Simulation summary

Crystal & Symmetry & Case & Method & Result \\
\hline
Cs2LiBiCl6 (cesium lithium bismuth chloride) & Fm-3m & - & HSE06@PBE & calculated minimum vertical band gap 4.892 eV \\
Cs2NaLiZn2O4 & Cm & - & HSE06 hybrid DFT & calculated minimum vertical band gap 3.522 eV \\
Cu2AlTlSe4 & I-4 & - & HSE12s & calculated minimum vertical band gap 0.866 eV \\
MgCdZnS3 (magnesium cadmium zinc sulfide) & P3m1 & biaxially strained by -3.6% in the (0001) plane & HSEsol & calculated minimum vertical band gap 2.621 eV \\
CdZnSeTe & I2_12_12_1 & under an applied pressure of 8 GPa & HSE06 hybrid DFT & calculated minimum vertical band gap 1.877 eV \\
LuSc2In2N5 & Imm2 & - & HSE06 hybrid DFT & calculated minimum vertical band gap 2.385 eV \\
SiTe2 (silicon ditelluride) & Ibam & biaxially strained by -0.75% in the (001) plane & HSE06+D3(BJ) & calculated minimum vertical band gap 0.637 eV; strain energy per atom 0.461 meV atom⁻¹; mean in-plane normal stress in the tension-positive convention -0.330 GPa \\
Ba2CuO2I & R-3m & - & GW (G0W0@r²SCAN) & calculated minimum vertical band gap 3.409 eV \\